BaWPO6 in P312, trigonal | DFT-PBEsol | bulk modulus 115 GPa
rhombohedral Sn$_7$S$_2$SeTe$_4$ in R3m | SevenNet-l3i5 (machine-learned potential) | bulk modulus 34 GPa
hexagonal KSnP in P6$_3$mc | DFT-PBEsol | bulk modulus 31 GPa
cubic FeCu$_7$ in Fm$\bar{3}$m | hybrid DFT (HSE06) (remark: not the ground state) | bulk modulus 106 GPa
monoclinic Mo$_4$V$_5$CrCo$_2$ in C2/m | PET-OMat-S (machine-learned potential) | bulk modulus 205 GPa
orthorhombic ordered Ga$_{0.5}$Al$_{0.5}$Sb in Pmm2 | PET-OMAD-S+D3(BJ) (machine-learned potential) | bulk modulus 55 GPa
monoclinic Ba$_3$Zn$_2$Sn$_4$ in C2/m | DFT-PBEsol | bulk modulus 40 GPa
trigonal Hf$_2$TaSnS$_8$ in P3m1 | r2SCAN+rVV10 | bulk modulus 40 GPa
orthorhombic MnCo$_8$Pt$_2$Pd in Amm2 | MACE-MPA-0 (machine-learned potential) | bulk modulus 190 GPa
rhombohedral Cu$_3$VSSe$_3$ in R3m | PET-OMat-S+D3(BJ) (machine-learned potential) | bulk modulus 45 GPa
trigonal Fr$_2$ZrH$_6$ in P$\bar{3}$m1 | hybrid DFT (HSE06) | bulk modulus 11 GPa
tetragonal Ni$_5$PdIn$_2$ in I4/mmm | hybrid DFT (HSE06) (remark: doubtful) | bulk modulus 140 GPa